Task: estimate the AM05 result for Nb2HfB4 (Immm).
Answer: electronic density of states near the Fermi level (within about 0.4 eV) 0.179 states/eV per atom

Q: What does HSE06 give for a neutral Ir vacancy (5-fold site) in La2Ir3AgGa4 (P-4m2) (30-atom cell)?
A: The electronic density of states near the Fermi level (within about 0.4 eV) is 0.543 states/eV per atom.

Task: estimate the r2SCAN result for a Rh_{Co} center (next to 9 Co and 3 Fe) in Ni2Co3Fe2 (R3m) (16.7% Rh substitution).
Answer: electronic density of states near the Fermi level (within about 0.4 eV) 0.924 states/eV per atom, spin polarization near the Fermi level -68.00 %, net μ_spin per cell 24.25 μ_B and maximum atom-resolved spin moment 2.962 μ_B

Q: What does PBEsol give for YSr4Se5 (I4/m)?
A: The electronic density of states near the Fermi level (within about 0.4 eV) is 0.258 states/eV per atom.

Task: estimate the WC result for CaCu6O8 (Fm-3m).
Answer: electronic density of states near the Fermi level (within about 0.4 eV) 0.495 states/eV per atom

Task: estimate the LAK result for Sc2Ru6B (Fm-3m).
Answer: electronic density of states near the Fermi level (within about 0.4 eV) 1.154 states/eV per atom

Q: What does HSE06 give for a Ta_{Mo} center (8-fold site) in Mo4WNb3 (P4/mmm) (6.25% Ta substitution)?
A: The electronic density of states near the Fermi level (within about 0.4 eV) is 0.497 states/eV per atom.

Task: estimate the PBEsol result for Sb substituting for Si in MgLaRhSi2 (I-4m2) (1 in 10).
Answer: electronic density of states near the Fermi level (within about 0.4 eV) 0.436 states/eV per atom

Q: What does HSE06 give for a Ru_{In} center in rock salt indium monoarsenide (Fm-3m) (1 out of 16)?
A: The electronic density of states near the Fermi level (within about 0.4 eV) is 0.444 states/eV per atom.

Q: What does LDA give for a Li_{Ga} center (site 4 of 4) in ordered Ga0.7Al0.3 (P-1) (1 out of 28) (remark: doubtful: the cells may differ in a second way, such as a distortion that only some of them made, so their differences needn't come from the stated change)?
A: The electronic density of states near the Fermi level (within about 0.4 eV) is 0.362 states/eV per atom.

Task: estimate the PBEsol result for MoTa2 (P4/mmm).
Answer: electronic density of states near the Fermi level (within about 0.4 eV) 0.928 states/eV per atom, G_VRH 71.07 GPa, E_Hill 193.3 GPa, C11 350.9 GPa, C12 167.1 GPa and C13 172.5 GPa

Task: estimate the r2SCAN+rVV10+SOC result for a Ga_{Al} center in AlZnCu2Se4 (I-42m) (1 out of 4).
Answer: electronic density of states near the Fermi level (within about 0.4 eV) 0.485 states/eV per atom

Q: What does PBEsol give for a S_{N} center (5-fold site) in CoCaBaN2 (C2/m) (25% S substitution)?
A: The electronic density of states near the Fermi level (within about 0.4 eV) is 0.523 states/eV per atom, the spin polarization near the Fermi level is -27.74 %, the net μ_spin per cell is 1.54 μ_B and the maximum atom-resolved spin moment is 0.658 μ_B.

Q: What does vdW-DF-cx give for hexagonal close-packed elemental ruthenium (with +1.6% equibiaxial strain applied parallel to (0001))?
A: The electronic density of states near the Fermi level (within about 0.4 eV) is 0.827 states/eV per atom.

Q: What does HISS give for NbHf2TiO8 (Pmm2)?
A: The electronic density of states near the Fermi level (within about 0.4 eV) is 0.090 states/eV per atom.

Q: What does SG4 give for an As_{Si} center in CoZrSi (P4/nmm) (1 out of 8)?
A: The electronic density of states near the Fermi level (within about 0.4 eV) is 0.711 states/eV per atom.